Simulation summary

Within r²SCAN+rVV10, a neutral Sb atom on N's site in 2×2 Ga adatom structure of clean GaN(0001) (cell cross-section 1.05 nm² parallel to the surface) (remark: this method missed its lab check; includes a rearrangement of the surface) is found to have a layer-6-to-layer-4 segregation energy, negative values favour segregation of -0.83 eV.